CoPd12In3 (P4/mmm) / r²SCAN / partial DOS of Co 3d states at E_F per eV and Co atom: 1.42 / partial DOS of Pd 4d states at E_F per eV and Pd atom: 0.77 / partial DOS of In 5s states at E_F per eV and In atom: 0.14 / partial DOS of In 5p states at E_F per eV and In atom: 0.14
Ta3Mo5 (R-3m) / r²SCAN / formation enthalpy: -0.17 eV/atom
Pb3Bi2Po2S4 (R-3m) / r2SCAN+rVV10 / m_h* (ab plane): 0.17 m_0 / hole effective mass along the c axis: 0.21 m_0
K3YOs2O9 (P-3m1) / r²SCAN / partial DOS of Y 4d states at E_F per eV and Y atom: 0.053 / partial DOS of Os 5d states at E_F per eV and Os atom: 0.98 / partial DOS of O 2p states at E_F per eV and O atom: 0.21
Mg4ZrAg (P4/mmm) / r²SCAN / occupation n_4d per Zr atom: 3.6 / occupied Zr 4d band center relative to the Fermi level: -1.05 eV / occupation n_4d per Ag atom: 9.9 / occupied Ag 4d band center relative to the Fermi level: -5.38 eV
rock-salt indium(II) selenide / r²SCAN / D(E_F): 0.51 per eV per atom
Rh2CuZn (C2/m) / r²SCAN / Drude plasma energy ħΩ_p: 5.83 eV / rms Fermi velocity ⟨v_F²⟩^(1/2): 4.52 ×10⁵ m/s / λ × ρ_0: 7.65 ×10⁻¹⁶ Ω m² / ω_p,min: 4.14 eV / max. plasma freq.: 6.69 eV / ρ × λ (best axis): 6.28 ×10⁻¹⁶ Ω m²
CrPdAl2 (P4/mmm) / r²SCAN / reflectance at a wavelength of 450 nm: 46 % / reflectance at a wavelength of 550 nm: 45 % / reflectance at a wavelength of 633 nm: 45 % / reflectance at a wavelength of 650 nm: 45 %
Ta3V3C (Fd-3m) / r²SCAN / D(E_F): 0.85 per eV per atom
C17H19ClN2O (P-1) / r2SCAN+rVV10 / occupation n_2p per N atom: 3.2 / occupied N 2p band center relative to the valence band maximum: -4.61 eV / occupation n_3p per Cl atom: 5.1 / occupied Cl 3p band center relative to the valence band maximum: -3.66 eV
CaNi2In3 (Cmcm) / r²SCAN / resistivity × MFP, worst axis: 27.6 ×10⁻¹⁶ Ω m²
CsAgThSe3 (Cmcm) / r2SCAN+rVV10 shifted to the HSE06 gap / absorption threshold for vertical transitions at α = 1 μm⁻¹: 3.07 eV / computed absorption threshold measured from the band-gap energy: 0.29 eV / absorption threshold for vertical transitions at α = 10 μm⁻¹: 3.59 eV / direct optical absorption coefficient α at λ = 589 nm: 0.00 per μm / limiting efficiency of a 0.5-micrometre-thick solar cell based on the direct absorption spectrum: 4.1 %